## the reaction Rh(CH2CHCHCH2)(Cp)* → Rh(cyclo[CCHCHCHCH])(CH2CHCHCH2)* + H* on Rh(111)
harmonic transition-state theory on r2SCAN+rVV10//rev-vdW-DF2 results
remark: the same calculation in rev-vdW-DF2 missed its lab check on barriers; the slab's lower magnetic state isn't used
log10 kf(200 °C) in s⁻¹: 7.9
log10 kf(300 °C) in s⁻¹: 8.7
log10 kf(400 °C) in s⁻¹: 9.3
log10(k_rev/s⁻¹) at 300 °C, per site at unit coverages: -0.6
base-10 logarithm of the reactive sticking coefficient at 300 °C: 0.0

## the reaction CHNH2* → CHNH* + H* on Si-terminated CoSi2(111)
harmonic transition-state theory on RPBE//rev-vdW-DF2 results
log10 kf(200 °C) in s⁻¹: 7.2
log10 kf(300 °C) in s⁻¹: 8.5
log10 kf(400 °C) in s⁻¹: 9.4
log10(k_rev/s⁻¹) at 300 °C, per site at unit coverages: 5.4

## surface step Ti(C2H5)(CH3)Cl2* + H* ⟶ Ti(CH3)Cl2* + C2H6* on Al3Ti(110) terminated by Al
harmonic transition-state theory on optB88-vdW//rev-vdW-DF2 results
remark: the same calculation in rev-vdW-DF2 missed its lab check on barriers
log10 of the site-normalized forward rate constant in s⁻¹ at unit coverages, 200 °C: 4.5
log10 of the site-normalized forward rate constant in s⁻¹ at unit coverages, 300 °C: 6.1
log10 of the site-normalized forward rate constant in s⁻¹ at unit coverages, 400 °C: 7.2
log10(k_rev/s⁻¹) at 300 °C, per site at unit coverages: 1.6

## the reaction CH3CH2CH2* → CH3CHCH2* + H* on Al/Sc-terminated Al3Sc(111)
harmonic transition-state theory on optB88-vdW//rev-vdW-DF2 results
remark: the same calculation in rev-vdW-DF2 missed its lab check on barriers
log10 kf(200 °C) in s⁻¹: 7.1
log10 kf(300 °C) in s⁻¹: 8.3
log10 kf(400 °C) in s⁻¹: 9.1
log10(k_rev/s⁻¹) at 300 °C, per site at unit coverages: 7.9

## the reaction chain-C6* → CCCCC* + C* on Al-terminated γ-TiAl(110), chain-C6: a chain of bare carbon atoms
harmonic transition-state theory on r2SCAN+rVV10//rev-vdW-DF2 results
remark: the same calculation in rev-vdW-DF2 missed its lab check on barriers; the surface itself rearranges; a much lower path may exist; the slab's lower magnetic state isn't used
log10 kf(200 °C) in s⁻¹: -2.8
log10 kf(300 °C) in s⁻¹: 0.0
log10 kf(400 °C) in s⁻¹: 2.0
log10(k_rev/s⁻¹) at 300 °C, per site at unit coverages: -3.7

## cyclo[C(CHC)CCCHCH]* → CCHCHC(C)CHC* on Ru(0001)
harmonic transition-state theory on r2SCAN+rVV10//rev-vdW-DF2 results
remark: the same calculation in rev-vdW-DF2 missed its lab check on barriers
log10 kf(200 °C) in s⁻¹: 7.9
log10 kf(300 °C) in s⁻¹: 9.0
log10 kf(400 °C) in s⁻¹: 9.8
log₁₀ of the backward rate constant kb (s⁻¹) at 300 °C: 0.5

## reaction Mo(C6H6)(CO)3* + O* → Mo(C6H6)(CO)2* + CO2* on the Mo(110) surface
harmonic transition-state theory on rev-vdW-DF2 results
remark: this method missed its lab check on barriers
log10 of the site-normalized forward rate constant in s⁻¹ at unit coverages, 200 °C: -11.8
log10 of the site-normalized forward rate constant in s⁻¹ at unit coverages, 300 °C: -7.4
log10 of the site-normalized forward rate constant in s⁻¹ at unit coverages, 400 °C: -4.3
log10(k_rev/s⁻¹) at 300 °C, per site at unit coverages: 3.3

## the reaction CH3C(O)CHC(CH2)O* → CH3CCHC(CH2)O* + O* on Sc/Si-terminated ScSi(010) (axes c < a < b)
harmonic transition-state theory on optB88-vdW//rev-vdW-DF2 results
remark: the same calculation in rev-vdW-DF2 missed its lab check on barriers; the program warned about an electronic state; the surface itself rearranges
log10 kf(200 °C) in s⁻¹: -0.2
log10 kf(300 °C) in s⁻¹: 2.0
log10 kf(400 °C) in s⁻¹: 3.5
log10(k_rev/s⁻¹) at 300 °C, per site at unit coverages: 0.9

## reaction Ti(CH3)* → Ti* + CH3* on Si-terminated TiSi(210) (axes b < c < a)
harmonic transition-state theory on rev-vdW-DF2 results
remark: this method missed its lab check on barriers
log10 kf(200 °C) in s⁻¹: 1.9
log10 kf(300 °C) in s⁻¹: 3.9
log10 kf(400 °C) in s⁻¹: 5.3
log10(k_rev/s⁻¹) at 300 °C, per site at unit coverages: 10.7

## bond scission of adsorbed NH2NH that gives NHNH* and H* on iridium (211)
harmonic transition-state theory on r2SCAN+rVV10//rev-vdW-DF2 results
remark: the same calculation in rev-vdW-DF2 missed its lab check on barriers
log10 kf(200 °C) in s⁻¹: 7.1
log10 kf(300 °C) in s⁻¹: 8.3
log10 kf(400 °C) in s⁻¹: 9.1
log10(k_rev/s⁻¹) at 300 °C, per site at unit coverages: 0.7

## CCCCC* dissociation into CCC* and C2* on the Al/Ir-terminated IrAl(110) surface
harmonic transition-state theory on RPBE//rev-vdW-DF2 results
log10 kf(200 °C) in s⁻¹: -1.5
log10 kf(300 °C) in s⁻¹: 0.9
log10 kf(400 °C) in s⁻¹: 2.6
log10(k_rev/s⁻¹) at 300 °C, per site at unit coverages: 0.7

## CH2CHCH* → CHCHCH* + H* step on the Si-terminated RhSi(011) slab (MnP prototype, axes b < a < c)
harmonic transition-state theory on RPBE//rev-vdW-DF2 results
log10 kf(200 °C) in s⁻¹: 6.0
log10 kf(300 °C) in s⁻¹: 7.2
log10 kf(400 °C) in s⁻¹: 8.1
log10(k_rev/s⁻¹) at 300 °C, per site at unit coverages: 8.3